Q: What does rev-vdW-DF2 give for Ru(CH2CHCHCH2)(PhEt) adsorbed on Ru(0001) precovered with 3.8 NH per nm² (1.59 nm² cell, PhEt: ethylbenzene) (remark: a bond is so stretched that an adsorbate may be little more than its pieces)?
A: The Ru–H bond distance in the adsorbate is 1.91 Å and the C–H bond distance in the adsorbate is 1.16 Å.